Computed values

Ca6InO8 (Fm-3m), neutral Ca vacancy, 30-atom cell, from the pure elements; GGA-PBEsol; defect formation enthalpy ΔH_f: 9.2 eV
Mg2AuIn (P4/mmm), neutral B interstitial, 32-atom cell, from the pure elements; HSE (remark: doubtful: it includes the strain energy of another functional's geometry); defect formation enthalpy ΔH_f: 2.4 eV
CuGaSi2O6 (R3), neutral Ga-on-Si antisite (site 2 of 2), 40-atom cell, from the pure elements; MACE-MPA-0 (machine-learned potential); defect formation enthalpy ΔH_f: 1.8 eV
TaSi7C8 (Cm), neutral Si vacancy (site 6 of 7), 32-atom cell, from the pure elements; HSE (remark: doubtful: it includes the strain energy of another functional's geometry); defect formation enthalpy ΔH_f: 6.0 eV
HfVS2Se2, neutral Hf vacancy in a sheet, 36-atom cell, from the pure elements; GGA-PBEsol; defect formation enthalpy ΔH_f: 5.8 eV
ordered W0.875Mo0.125 (R-3m), neutral W vacancy (site 2 of 3), 32-atom cell, Mo-rich; PET-MAD-S 1.6 (machine-learned potential); defect formation enthalpy ΔH_f: 3.2 eV
Pb3CdSeTe3 (Pmmm), neutral Pb on the Te site (site 1 of 2), 32-atom cell, from the pure elements; LDA (remark: doubtful: it includes the strain energy of another functional's geometry); defect formation enthalpy ΔH_f: 1.7 eV
TiRuO3 (titanium ruthenium oxide) (R-3), neutral C interstitial, 40-atom cell, from the pure elements; PET-OMat-S (machine-learned potential); defect formation enthalpy ΔH_f: 3.9 eV